Computed values

Calculations on the reaction [C6H5N]H* + Ta(NtBu)(NMe2)3 → [C6H5N]Ta(NtBu)(NMe2)2* + HNMe2 (Ta(NtBu)(NMe2)3 = (tert-butylimido)tris(dimethylamido)tantalum) at a full inhibitor layer of aniline (bound by aniline → C6H6N* + ½ H2; 2.7 per nm²), less one molecule per cell, on bare tungsten(110) (A = 1.48 nm², P = 10 Pa) with transition-state theory on rev-vdW-DF2//r2SCAN+rVV10 (remark: not checked against measurements; from a constrained structure, not a true saddle; its electronic state is in doubt; with estimated vibrations) yield a log10(r_net / s⁻¹) per site at 150 °C, competing reactions neglected of -2.6, a log10(r_net / s⁻¹) per site at 250 °C, competing reactions neglected of -3.4 and a log10(r_net / s⁻¹) per site at 350 °C, competing reactions neglected of -4.0.